1. F on N's site with added H near the interface of Si3N4 on the polar faces of GaN, Ga-face GaN(0001)/Si3N4, interface no. 1, 1.2 Å on the GaN side: TASK (remark: one site in one model; a metastable level in HSE06; includes a wider rearrangement of the stack; its rebonding leaves an atom further out short of a bond; the same calculation in HSE06 missed its lab check) (0/-1) charge transition level above the VBM of GaN 3.00 eV
2. interstitial O near the interface of SiO2 on the polar faces of GaN, 0.2 Å into the GaN from interface 1, the Ga face, (0001), of GaN against SiO2, bonded to 4 Ga at charge +2, bonded to 3 Ga at charge -2: TASK (remark: one site in one model; includes a wider rearrangement of the stack; the defect moves or rebonds away from this site; its depth differs with its charge; the same calculation in HSE06 missed its lab check) (+2/+1) charge transition level above the VBM of GaN 0.56 eV, (+1/0) charge transition level above the VBM of GaN 0.67 eV
3. a Ga vacancy near the interface of pseudomorphic Al0.25Ga0.75N on GaN(0001), 1.0 Å into the GaN from interface 1, the Ga face, (0001), of GaN against Al0.25Ga0.75N, at a site bonded to 4 N: DFT (r2SCAN) (remark: one site in one model; a metastable level in HSE06; a broken-symmetry spin state; the same calculation in HSE06 missed its lab check) (+1/0) charge transition level above the VBM of GaN 0.04 eV
4. nitrogen dangling bond with three Ga neighbours plus an added F atom, near the interface of an Al2SiO5 on GaN(0001) stack, N-face GaN(000-1)/Al2SiO5, interface no. 2, 1.2 Å on the GaN side: DFT (r2SCAN) (remark: one site in one model; a metastable level in HSE06; a lower structure may be missing; the carrier is trapped on other atoms nearby; the same calculation in HSE06 missed its lab check) (+1/0) charge transition level above the VBM of GaN 0.22 eV